Computed values

MACE-MPA-0 (machine-learned potential) gives Al8Pt3Hg (Pm-3m) a frequency of the lowest Γ-point optical mode (negative values denote imaginary frequencies) of 83.89 1/cm.
PET-MAD-S 1.6+D3(BJ) (machine-learned potential) gives Cd2MgCaSe4 (P2/m) an E_f of -1.27 eV atom⁻¹.
DFT (PBEsol) predicts that Zn2Pd2MgBa (P-3m1) (biaxial ε_∥ = +1%, (11-20) plane) has a density of states within about 0.2 eV of the Fermi energy of 0.414 states/eV per atom, a strain-induced change in total energy of 0.976 meV/atom and an avg. in-plane stress (+ = tension) of 0.703 GPa.
DD-PBE0+SOC predicts that Lu4PbBaO8 (Amm2) (biaxial ε_∥ = -3%, (001) plane) has a computed VBM–CBM gap of 4.32 eV.
DFT (PBEsol) predicts that SnAl2ZnN4 (I-4) has a bulk modulus B_0 of 175 GPa.
r2SCAN meta-GGA gives CdZnSSe (Cm) (biaxial ε_∥ = -1%, (001) plane) a low-frequency dielectric constant of 9.2.
r²SCAN+D3(BJ)-ATM predicts that Ti3GeO8 (P-4m2) has a mean atomic volume of 11.2 Å³ per atom.
r²SCAN+D3(BJ)-ATM gives scheelite VLuO4 an average electronic part of the relative permittivity of 4.843, a static refractive index n(0) averaged over directions of 2.201 and a n_e − n_o of -0.115.
r2SCAN meta-GGA gives SnCo2LaSi (I4mm) (constrained to the LaCo2SiGe lattice) a density of states within about 0.2 eV of the Fermi energy of 0.522 states/eV per atom.
DFT (PBEsol) predicts that La2Ca3 (R-3m) (P = 2 GPa) has a density of states within about 0.2 eV of the Fermi energy of 1.393 states/eV per atom.
r2SCAN meta-GGA predicts that MgCu4Sn (F-43m) (+1% biaxial strain in the (001) plane) has a density of states within about 0.2 eV of the Fermi energy of 0.145 states/eV per atom, a strain-induced change in total energy of 1.809 meV/atom and an avg. in-plane stress (+ = tension) of 1.969 GPa.
DFT (PBEsol) gives SnSi3 (Cm) (biaxial ε_∥ = -1.5%, (001) plane) a frequency of the lowest Γ-point optical mode (negative values denote imaginary frequencies) of 47.27 1/cm.
DFT (PBEsol) predicts that RbCl2F (P4/mmm) has a computed VBM–CBM gap of 2.34 eV.
DFT (PBEsol) predicts that SnNa2GeCl6 (R3) has a mean atomic volume of 27.6 Å³ per atom.
HSE06 hybrid DFT predicts that MoCs2Cl4Br2 (I4/mmm) has a largest atomic spin magnetic moment of 1.520 μ_B.
HSE06 hybrid DFT gives MnAl2S2Se2 (P1) a net magnetic moment μ of 0.71 Bohr magnetons per atom.